Calculated properties

Within DD-RSH-CAM, ordered SrGe2Te2.5S0.5 (space group C2/m) is found to have a computed band gap of 1.1 eV.
the Rb-Sr-In compound Rb2SrIn (space group P4/mmm) (cell parameters taken from Ba2SrIn) was studied in r²SCAN, where its computed band gap equals 0.0 eV.
Hg3Sb2I2 (space group P-1) was studied in DFT-LDA, where its computed band gap equals 0.0 eV.
Within HSE, Cd3ZnSe3Te (space group P3m1) is found to have a computed band gap of 1.4 eV.
Mg3CdO4 (space group R-3m) (on the lattice of Mg3ZnO4) was studied in WC, where its computed band gap equals 2.8 eV.
the calcium oxide CaO2 (space group C2/c) (+2% [010] uniaxial strain) was studied in DD-RSH-CAM, where its computed band gap equals 7.9 eV.
Within HSE, ordered CdS0.25Se0.5Te0.25 (space group R3m) is found to have a computed band gap of 0.0 eV.
Within HSE, the sodium beryllium phosphide NaBeP (space group P63/mmc) is found to have a computed band gap of 2.1 eV.
Within vdW-DF-C09, Rb2SiP2 (space group Ibam) is found to have a computed band gap of 1.1 eV.
Within DFT-LDA, RuAsTe (space group P21/c) (+3.6% shear, axes [100] and [010]) is found to have a computed band gap of 0.8 eV.
the silver sodium tin fluoride AgNaSn2F6 (space group R3) was studied in HSE, where its computed band gap equals 4.2 eV.
the barium aluminum tin hydride BaAlSnH (space group P3m1) was studied in DFT-LDA, where its computed band gap equals 0.7 eV.
Within HSE, ScInGa2N4 (space group C2/m) (on the lattice of ScInAl2N4) is found to have a computed band gap of 3.0 eV.
NaIrF6 (space group R-3) (+3% uniaxial strain along [1-100]) was studied in HSE, where its computed band gap equals 1.8 eV.
Within HSE, the magnesium lithium indium selenide Mg2LiInSe4 (space group Cm) is found to have a computed band gap of 2.3 eV.
Within HISS, Ca2RhAgGa (space group Imm2) (on the lattice of Ca2RhCuGa) is found to have a computed band gap of 0.0 eV.